According to HSE06, a (1 0 0)-oriented Zn6Cu2Mn surface in C2/m (10.5 Å thick film) (remark: not the ground state) has a density of states within about 0.2 eV of the Fermi level of 0.312 states/eV per atom, a spin polarisation near the Fermi level of -10.59 % and a largest spin moment on one atom of 4.159 μB.

According to PBEsol, the (101) surface of Rh5Al in P4/mmm (10.6 Å film) has a density of states within about 0.2 eV of the Fermi level of 1.244 states/eV per atom.

According to r2SCAN+SOC, a (1 0 0)-oriented InCu3Au surface in Imma (8.2 Å thick film) has a density of states within about 0.2 eV of the Fermi level of 0.316 states/eV per atom.

At the HSE06 level, the (110) surface of Nb3IrPt2 in P4/mmm (7.9 Å film) shows a density of states within about 0.2 eV of the Fermi level of 0.740 states/eV per atom.

At the mBEEF level, a thin (100)-oriented layer of Sn2AuPtSr (thickness: approx. 9 Å, indexing: ordered cell, substitution: In for outermost Sn) (remark: doubtful) shows a density of states within about 0.2 eV of the Fermi level of 0.489 states/eV per atom.

According to LDA, the (10-10) surface of Y3Co2 in P-3m1 (11.9 Å film) has a density of states within about 0.2 eV of the Fermi level of 0.804 states/eV per atom.

According to r2SCAN+D3(BJ), a two-dimensional structure of BiTeSe4 in P-1 (1 layer thick) has a density of states within about 0.2 eV of the Fermi level of 0.540 states/eV per atom.

According to PBEsol, a (0 1 0)-oriented TiTa4C5 surface in Immm (8.8 Å thick film) has a density of states within about 0.2 eV of the Fermi level of 0.311 states/eV per atom.

According to HSEsol, a thin (101)-oriented layer of SnRh2Y3 (thickness: approx. 10 Å, indexing: ordered cell, substitution: Co for outermost Rh) has a density of states within about 0.2 eV of the Fermi level of 0.373 states/eV per atom.

According to HSE06, the (11-20) surface of BaSrCu2Si2 in P-3m1 (6.1 Å film) has a density of states within about 0.2 eV of the Fermi level of 0.433 states/eV per atom.

According to HISS, a (11-20)-oriented beta-diniobium carbide surface (8.1 Å thick film) has a density of states within about 0.2 eV of the Fermi level of 0.433 states/eV per atom.

At the HSE06 level, the (11-20) surface of ZrCuGa in P-6m2 (10.4 Å film) shows a density of states within about 0.2 eV of the Fermi level of 0.399 states/eV per atom.